formula	system	theory	remark	result
lutetium-doped Hf0.5Zr0.5O2 in the polar Pca2_1 phase, Lu on 6.25% of cation sites with compensating V_O on 1.56% of O sites	(001) film at +2% biaxial strain, one quasi-random Hf15Zr15Lu2O63 cell, lowest unconstrained path found for polarization reversal in 32 formula units	r²SCAN+rVV10	-	VTS per cation 34.89 Å3; calculated band-gap energy (at the transition state) 3.96 eV
HfO2 + 12.5 at.% Al (cation basis), orthorhombic Pbca, antipolar, with 3.12% of O sites empty to balance the dopant charge	clamped to the polar phase's (001) plane at 0% biaxial strain, in its own lowest orientation, one quasi-random Hf28Al4O62 cell	r²SCAN+rVV10	-	volume per cation site 32.52 Å3; (σxx + σyy)/2 with z along the plane normal, tensile positive 4.3 GPa
Sr/Ta co-doped orthorhombic Pbcn HfO2 with 3.12% Sr and 6.25% Ta on the cation sites	stress-free, one quasi-random Hf29Ta2SrO64 cell	r²SCAN+rVV10	-	volume per cation site 36.53 Å3
Ca/Hf co-substituted Al0.67Sc0.33N in the layered hexagonal phase, kept flat, with cation-site fractions of 4.17% and 4.17%, respectively	stress-free, one quasi-random Al28Sc16Hf2Ca2N48 cell	r²SCAN+rVV10	-	volume per cation site 22.71 Å3; c/a axial ratio 1.244
Zn/Sn co-substituted GaN in the layered hexagonal phase, kept flat, with cation-site fractions of 25% and 25%, respectively	stress-free, one quasi-random Ga24Zn12Sn12N48 cell	r²SCAN+rVV10	-	volume per cation site 24.20 Å3; c/a axial ratio 1.407
polar orthorhombic (Pca21) HfO2 with Nd on 6.25% of the cation sites and compensating vacancies on 1.56% of the O sites	(111) film at 0% biaxial strain, one quasi-random Hf30Nd2O63 cell, uniform polarization reversal through the tetragonal structure	r²SCAN+rVV10	the tetragonal structure is distorted; 4f levels left out	VTS per cation 33.78 Å3; calculated band-gap energy (at the transition state) 4.67 eV
antipolar orthorhombic (Pbca) HfO2 with Y on 12.5% of the cation sites and W on 6.25% of the cation sites	stress-free, one quasi-random Hf26Y4W2O64 cell	r²SCAN+rVV10	-	volume per cation site 33.44 Å3
Sn-doped orthorhombic Pbcn HfO2 with 6.25% of cation sites doped	clamped to the polar phase's (001) plane at -2% biaxial strain, in its own lowest orientation, one quasi-random Hf30Sn2O64 cell	r²SCAN+rVV10	-	volume per cation site 36.06 Å3; (σxx + σyy)/2 with z along the plane normal, tensile positive -2.2 GPa
polar orthorhombic (Pca21) HfO2 with La on 6.25% of the cation sites and compensating vacancies on 1.56% of the O sites	(001) film at -2% biaxial strain, one quasi-random Hf30La2O63 cell, uniform polarization reversal with oxygen crossing the cation planes, through Pbcm	r²SCAN+rVV10	-	VTS per cation 32.66 Å3; calculated band-gap energy (at the transition state) 3.91 eV
halite-structured AlN with a cation-site Ca occupancy of 12.5% and compensating nitrogen vacancies making up 4.17% of the N sublattice	stress-free, one quasi-random Al42Ca6N46 cell	r²SCAN+rVV10	-	volume per cation site 18.08 Å3
Hf/C co-substituted wurtzite Al0.75Sc0.25N (2.08% of cation sites Hf, 2.08% of anion sites C)	stress-free, one quasi-random Al35Sc12HfCN47 cell, uniform polarization reversal through the layered hexagonal structure	r²SCAN+rVV10	-	VTS per cation 21.62 Å3; (c/a)_TS 1.292; calculated band-gap energy (at the transition state) 2.11 eV
Ga-Lu co-doped wurtzite AlN with 4.17% Ga and 4.17% Lu on the cation sites	stress-free, one quasi-random Al44Ga2Lu2N48 cell, uniform polarization reversal through the layered hexagonal structure	r²SCAN+rVV10	-	VTS per cation 20.11 Å3; (c/a)_TS 1.294; calculated band-gap energy (at the transition state) 3.54 eV
polar o-phase of ZrO2 (Pca2₁)	(101) film at +2% biaxial strain, uniform polarization reversal through the tetragonal structure	r²SCAN+rVV10	-	VTS per cation 34.48 Å3; calculated band-gap energy (at the transition state) 4.55 eV
erbium-doped HfO2 in the polar Pca2_1 phase, Er on 6.25% of cation sites with compensating V_O on 1.56% of O sites	(001) film at 0% biaxial strain, one quasi-random Hf30Er2O63 cell, uniform polarization reversal with oxygen crossing the cation planes, through Pbcm	r²SCAN+rVV10	4f levels left out	VTS per cation 32.75 Å3; calculated band-gap energy (at the transition state) 3.78 eV
Sr,Nb-codoped polar orthorhombic HfO2 (Pca2₁) with 6.25% Sr and 12.5% Nb on the cation sites	stress-free, one quasi-random Hf26Nb4Sr2O64 cell, uniform polarization reversal with the polar and spacer layers swapping roles	r²SCAN+rVV10	-	VTS per cation 35.54 Å3; calculated band-gap energy (at the transition state) 3.61 eV
Ga-substituted wurtzite Zn0.67Mg0.33O (cation-site fraction 4.17%) with compensating cation vacancies (cation-site fraction 2.08%)	stress-free, one quasi-random Zn29Mg16Ga2O48 cell, lowest unconstrained path found for polarization reversal in 48 formula units	r²SCAN+rVV10	-	VTS per cation 22.51 Å3; (c/a)_TS 1.350; calculated band-gap energy (at the transition state) 2.00 eV
polar orthorhombic (Pca21) ZrO2 with S on 6.25% of the anion sites	stress-free, Zr32O60S4 cell, uniform polarization reversal with oxygen crossing the cation planes, through Pbcm	r²SCAN+rVV10	-	VTS per cation 34.52 Å3; calculated band-gap energy (at the transition state) 2.76 eV
wurtzite ZnO with 8.33% Cd on the cation sublattice	(0001) film at -3% biaxial strain, one quasi-random Zn44Cd4O48 cell, uniform polarization reversal through the layered hexagonal structure	r²SCAN+rVV10	-	VTS per cation 23.76 Å3; (c/a)_TS 1.741; calculated band-gap energy (at the transition state) 1.00 eV
zinc blende AlN with Li on 12.5% of the cation sites and Si on 25% of the cation sites	stress-free, one quasi-random Al30Si12Li6N48 cell	r²SCAN+rVV10	-	volume per cation site 20.21 Å3
layered hexagonal (held flat) AlN with Zn on 8.33% of the cation sites and Hf on 8.33% of the cation sites	clamped to the wurtzite phase's (0001) plane at +2% biaxial strain, one quasi-random Al40Zn4Hf4N48 cell	r²SCAN+rVV10	-	volume per cation site 19.88 Å3; c/a axial ratio 1.369; (σxx + σyy)/2 with z along the plane normal, tensile positive -16.2 GPa
polar orthorhombic (Pca21) HfO2 with La on 6.25% of the cation sites and Nb on 6.25% of the cation sites	(001) film at 0% biaxial strain, one quasi-random Hf28La2Nb2O64 cell, uniform polarization reversal with oxygen crossing the cation planes, through Pbcm	r²SCAN+rVV10	-	VTS per cation 33.12 Å3; calculated band-gap energy (at the transition state) 3.61 eV
Hf0.5Zr0.5O2 + 6.25 at.% Sr (cation basis), orthorhombic Pbca, antipolar, with 3.12% of O sites empty to balance the dopant charge	clamped to the polar phase's (111) plane at 0% biaxial strain, in its own lowest orientation, one quasi-random Hf15Zr15Sr2O62 cell	r²SCAN+rVV10	-	volume per cation site 33.88 Å3; (σxx + σyy)/2 with z along the plane normal, tensile positive 0.9 GPa
scandium-doped Hf0.75Zr0.25O2 in the polar Pca2_1 phase, Sc on 6.25% of cation sites with compensating V_O on 1.56% of O sites	stress-free, one quasi-random Hf23Zr7Sc2O63 cell, uniform polarization reversal with the polar and spacer layers swapping roles	r²SCAN+rVV10	another path to the same state is lower	VTS per cation 35.49 Å3; calculated band-gap energy (at the transition state) 4.22 eV
polar orthorhombic (Pca21) Hf0.5Zr0.5O2 with Y on 3.12% of the cation sites and F on 1.56% of the anion sites	stress-free, one quasi-random Zr16Hf15YO63F cell, uniform polarization reversal with the polar and spacer layers swapping roles	r²SCAN+rVV10	another path to the same state is lower	VTS per cation 35.96 Å3; calculated band-gap energy (at the transition state) 5.11 eV
polar orthorhombic (Pca21) Hf0.5Zr0.5O2 with Ta on 12.5% of the cation sites and N on 6.25% of the anion sites	stress-free, one quasi-random Hf14Zr14Ta4O60N4 cell, uniform polarization reversal with the polar and spacer layers swapping roles	r²SCAN+rVV10	another path to the same state is lower	VTS per cation 35.33 Å3; calculated band-gap energy (at the transition state) 3.62 eV
polar orthorhombic (Pca21) ZrO2 with Sn on 6.25% of the cation sites	(001) film at -2% biaxial strain, one quasi-random Zr30Sn2O64 cell, lowest unconstrained path found for polarization reversal in 32 formula units	r²SCAN+rVV10	-	VTS per cation 32.99 Å3; calculated band-gap energy (at the transition state) 4.35 eV
wurtzite GaN with Be on 16.7% of the cation sites and Ti on 16.7% of the cation sites	stress-free, one quasi-random Ga32Be8Ti8N48 cell, uniform polarization reversal through the layered hexagonal structure	r²SCAN+rVV10	-	VTS per cation 21.27 Å3; (c/a)_TS 1.428; calculated band-gap energy (at the transition state) 1.01 eV
polar orthorhombic (Pca21) ZrO2 with La on 6.25% of the cation sites and H on 3.12% of the anion sites	stress-free, one quasi-random Zr30La2O62H2 cell, lowest unconstrained path found for polarization reversal in 32 formula units	r²SCAN+rVV10	-	VTS per cation 34.17 Å3; calculated band-gap energy (at the transition state) 4.22 eV
vacancy-compensated Hf-doped ZnO in the layered hexagonal phase, kept flat, with 4.17% Hf and 4.17% vacancies per cation site	stress-free, one quasi-random Zn44Hf2O48 cell	r²SCAN+rVV10	-	volume per cation site 22.60 Å3; c/a axial ratio 1.299
beryllium-doped Hf0.5Zr0.5O2 in the polar Pca2_1 phase, Be on 3.12% of cation sites with compensating V_O on 1.56% of O sites	(001) film at 0% biaxial strain, one quasi-random Zr16Hf15BeO63 cell, lowest unconstrained path found for polarization reversal in 32 formula units	r²SCAN+rVV10	-	VTS per cation 33.56 Å3; calculated band-gap energy (at the transition state) 4.40 eV
wurtzite ZnO with Li on 16.7% of the cation sites and Al on 16.7% of the cation sites	stress-free, one quasi-random Zn32Li8Al8O48 cell, lowest unconstrained path found for polarization reversal in 48 formula units	r²SCAN+rVV10	-	VTS per cation 22.63 Å3; (c/a)_TS 1.588; calculated band-gap energy (at the transition state) 1.45 eV
Mg-Hf co-doped wurtzite AlN with 16.7% Mg and 16.7% Hf on the cation sites	(0001) film at +3% biaxial strain, one quasi-random Al32Mg8Hf8N48 cell, uniform polarization reversal through the layered hexagonal structure	r²SCAN+rVV10	-	VTS per cation 21.04 Å3; (c/a)_TS 1.312; calculated band-gap energy (at the transition state) 1.33 eV